First-principles data

Crystal, Functional, Interfacial work of separation [J/m^2], Shortest interatomic distance across the interface [Å], Interfacial dipole energy [eV]
film of perovskite LaLuO₃ (100) on cubic InP (110), r²SCAN+rVV10, 1.37, 2.13, -1.17
film of antifluorite Na₂Te (111) on orthorhombic SnS (100), r²SCAN+rVV10, 0.376, 2.86, -0.556